Computed values

scalar-relativistic r²SCAN predicts that an isolated Kr⁰–Cs⁰ atom pair (lowest electronic state found, head-on collision, by centre-of-mass energy) (remark: not checked against measurements) has a closest-approach distance at 1 eV of 2.773 Å, a closest-approach distance at 3 eV of 2.432 Å, a closest-approach distance at 10 eV of 2.040 Å, a closest-approach distance at 30 eV of 1.671 Å, a closest-approach distance at 100 eV of 1.279 Å and a closest-approach distance at 300 eV of 0.965 Å. r²SCAN+rVV10 gives the reaction BH3(g) → BH2* + H* (dissociative adsorption; BH2 goes to the As atom and H to the Si atom) at the two atoms of one dimer (bare Si and bare As) on bare Si(001)-2×1 surface (2.36 nm² cell) (remark: this method missed its lab check on barriers; a barrierless path may exist; a higher saddle may lie on the way; other bonds change too; the saddle may be that of another motion) a reverse activation barrier Ea(rev) of 0.72 eV. hybrid DFT (HSE06) gives the point defect C_Al in ordered In0.125Al0.875N [No. 8] (an ordered alloy, on the 4b site with 4 N neighbours at a mean 1.89 Å) (remark: this method missed its lab check) a maximum stable charge state of 1 e and a lowest thermodynamically stable charge state of -1 e. ωB97M-V//ωB97X-D3(BJ) gives the gas-phase ligand exchange Ir(CH2CHCHCH2)Cp + AlH3 → IrH(CH2CHCHCH2) + AlH2Cp a transmission coefficient κ (Eckart tunneling, highest TS, 100 °C) of 1, a transmission coefficient κ (Eckart tunneling, highest TS, 200 °C) of 1, a transmission coefficient κ (Eckart tunneling, highest TS, 300 °C) of 1 and a transmission coefficient κ (Eckart tunneling, highest TS, 400 °C) of 1. r²SCAN+rVV10 gives CH2 adsorbed on hydroxylated monoclinic HfO2(-111) with 2.3 × 10¹⁴ terminal and 2.3 × 10¹⁴ bridging OH per cm² (coverage 0.76 per nm², intact) (remark: at best metastable, as a reacted form is lower in r2SCAN+rVV10; a bond of the surface opens) a surface distortion energy of 1.19 eV, an adsorbate deformation energy of 0.30 eV, a ΔE_int of the deformed adsorbate and slab of -4.11 eV, a ΔEc,nl on adsorption (nonlocal dispersion term) of -0.15 eV, a zero-point energy change upon adsorption (ΔZPE) of 0.26 eV and a harmonic wavenumber of the highest-frequency adsorbate mode of 3068 cm⁻¹. ωB97M-V//PBE0-D3(BJ) gives the gas-phase reaction ZnH(hmds) → ZnH + hmds (hmds: bis(trimethylsilyl)amido) (remark: not checked against measurements; unsure, as CCSD(T) disagrees) an enthalpy of bond dissociation at 298 K of 394.4 kJ mol⁻¹, a ΔG_rxn at 298 K and 1 bar of 342 kJ mol⁻¹, a ΔG_rxn at 500 K and 1 bar of 305 kJ mol⁻¹ and a ΔG_rxn at 700 K and 1 bar of 270 kJ mol⁻¹. r²SCAN on r²SCAN+rVV10 geometries gives a surface Rh atom (bonded to H and 9 Rh, and to Se of the adsorbate; 0.1 Å above the adsorbate-free surface's top heavy atom; one of 2 alike) beside reacted H2Se (split into Se (on Rh) and 2 × H (on Rh)) on adsorbate-free Rh(111) (coverage 1.01 per nm²) (remark: other products may be lower) a Q_Bader of Rh (ground state) of 0.02 e and a Bader charge of Rh with the core hole (hole charge included) of -0.10 e. DFT (r2SCAN) gives an In atom (bonded to 5 O at 2.05 to 2.25 Å) in amorphous In-Ga-Zn oxide (In:Ga:Zn = 4:2:3) (defect-free, quenched sample 1) (remark: such values missed their lab check, which had only other elements; a learned potential made the glass) a ¹¹⁵In C_Q of -218 MHz and a quadrupolar asymmetry parameter ηQ of 0.47. LDA on r²SCAN+rVV10 geometries predicts that a free-standing (100) slab of tetragonal (P42/nmc) ZrO2 with 8 cation layers (indexed on a 3.6 × 3.6 × 5.2 Å cell, with 5 H2O taken up on each face per 37 Å² cell) (remark: not checked against measurements; some molecules are loosely bound and turn easily; sensitive to the arrangement of H) has a magnitude of the vacuum-level offset between the two faces of 0.01 eV. PBEsol ΔSCF on r²SCAN+rVV10 geometries predicts that an F atom (in F5Mo; bonded to Mo, and to Ir of the surface; one of 2 alike) of the adsorbed product of the step MoF6 → MoF5* + F* on adsorbate-free Ir(111) (coverage 0.98 per nm²) (remark: its lab check passed, but had no case like this; the product may have lower forms) has a F 1s core-level binding energy (CLBE, Fermi-level reference, aligned to one measured peak) of 683.16 eV. RPBE ΔSCF on r²SCAN+rVV10 geometries gives a C atom (bonded to 2 H and 2 C; 1.5 Å above the adsorbate-free surface's top heavy atom) of intact adsorbed butanal on (2×2)-O_hcp/Ru(0001) at θ_O = 0.25 (coverage 0.99 per nm²) (remark: its lab check passed, but had no case like this) a C 1s core-level binding energy (CLBE, Fermi-level reference, aligned to one measured peak) of 284.29 eV. r²SCAN+rVV10 gives O on B's site beside Cl on N's site in free-standing monolayer h-BN (remark: the same atoms are lower as another defect; the conduction band edge is a weakly bound state; such values missed their lab check) an Ec − ε(0/+) of 4.46 eV and an Ec − ε(−/0) of 2.40 eV. LAK ΔSCF on r²SCAN geometries predicts that an In atom (neighbours O at 2.01, 2.14, 2.20 and 2.22 Å; H at 1.85 Å; nearest metal Ga at 2.86 Å; 1.85 Å from the defect) at an O vacancy holding one H (charge +1; as H on metal; the missing O was bonded to 3 In and 1 Ga; nearest metals In at 1.9 Å, In at 2.2 Å, In at 2.6 Å, Ga at 2.7 Å and In at 3.8 Å) in a-InGaZnO (In:Ga:Zn = 3:2:1) (remark: not checked against measurements; a learned potential made the glass; without the cell's charged background, about 0.2 eV higher per unit of positive charge) has an In 3d XPS binding energy shift vs. the mean over In atoms in the defect-free film of 0.14 eV. ωB97M-V/SMD//B3LYP-D4 with no outer waters predicts that Sc(H2PO4)(H2O)5²⁺ (aq) (octahedral, singlet, ligand bound by 1 phosphoryl O, protonated at phosphoryl O ×2; ligand, in any protonation state: phosphate) has a Wiberg bond order from Sc to the ligand's phosphoryl O of 0.61, a lowest Sc–OH2 Wiberg bond index of 0.36 and a Sc–H₂O Wiberg bond order (highest value) of 0.39. rev-vdW-DF2 gives Br atom transfer from adsorbed SiBrCl to the Si-terminated (112) surface of tetragonal WSi2, leaving SiCl* a breaking Si-Br bond distance at the TS of 2.44 Å, an imaginary frequency of the transition state (magnitude, rigid slab) of 32 cm⁻¹, a net adsorbate charge at the transition state from Bader analysis of -0.32 e and a ΔZPE‡ (forward) of -0.01 eV. r²SCAN+rVV10 gives a surface Mg atom (bonded to 5 O, and to Cl of the adsorbate; 0.1 Å above the adsorbate-free surface's top heavy atom; one of 4 alike) beside intact adsorbed ZrCl4 on clean (100)-oriented MgO surface (coverage 0.71 per nm²) (remark: a bond of the surface opens) a distance from Mg to its nearest bonded O neighbour of 1.99 Å, a longest Mg-O bond distance of 2.30 Å and a Mg–Cl(ads) bond length of 2.73 Å.